| compound | space group | system | method | result | experiment |
|---|---|---|---|---|---|
| spinel Co2TiO4 | Fd-3m, No. 227 | - | HSE06 | band gap by HSE06 3.29 eV | - |
| hexagonal B1 Cl1 Cu1 Lu3 S6 | P63mc, No. 186 | - | r2SCANh | volume 20 Å³ per atom | - |
| orthorhombic F6 Pb1 Th1 | Pmma, No. 51 | - | r2SCAN+rVV10 | formation energy -3.8 eV per atom | - |
| monoclinic Ga2 Mg1 Te4 | Pc, No. 7 | - | HSE06 | computed band gap 2.1 eV | - |
| monoclinic Ag1 S2 Se1 | P2/c, No. 13 | - | PBE | net magnetic moment 0.0 μB per atom | - |
| hexagonal H1 Nb1 Se2 | P63/mmc, No. 194 | - | optB88-vdW | net magnetic moment 0.0 μB per atom | - |
| trigonal LaCmO3 | P3m1, No. 156 | - | r2SCAN | density 9.17 g/cm³; energy above competing phases 5 meV/atom; cohesive energy 6.83 eV/atom | - |
| orthorhombic Ca1 Ni2 Si1 | Pmma, No. 51 | double counting: fixed, kelvin: 600 | PBEsol+DMFT at 600 K with a fixed double counting | magnetic ions' share of the states at the poorer edge of the gap by DMFT, taken as 0 if there is no gap or a wide band sets it 0.0 % | - |
| trigonal Be2 Cs1 K1 O8 V2 | P-3m1, No. 164 | - | r2SCAN+rVV10 | shear modulus 28.5 GPa; Young's modulus 71.6 GPa | - |
| β-HfNCl | - | - | r2SCAN+D4 | computed band gap 2.5 eV | band gap 3.5 eV (β, indirect, approximate) |
| monoclinic Ag3 Rb1 Te2 | C2/m, No. 12 | - | r2SCAN+rVV10 | computed band gap 0.6 eV | - |
| hexagonal Br1 Cs6 K1 O2 | P-6m2, No. 187 | - | r2SCAN | computed band gap 0.6 eV | - |